{"formula": "Mg2Pd5ZnB2", "sg": "P4/mbm, #127", "xc": "r²SCAN", "net magnetic moment [μB/atom]": 0.00}
{"formula": "Pt3CuAl8", "sg": "I4/mmm, #139", "xc": "r²SCAN", "volume [Å³/atom]": 16.8}
{"formula": "RbAu (rubidium auride)", "sg": "Cmcm, #63", "xc": "r2SCAN+rVV10", "density-of-states mass of the electrons [mₑ]": 0.45, "electron mass in the lightest direction [mₑ]": 0.13, "electron mass in the heaviest direction [mₑ]": 0.34, "electrons' distance to the next band at their edge [eV]": 1.92, "density-of-states mass of the holes [mₑ]": 0.53, "hole mass in the lightest direction [mₑ]": 0.15}
{"formula": "Hg2As3Br", "sg": "C2/c, #15", "xc": "r2SCAN+rVV10", "static dielectric constant": 19.4}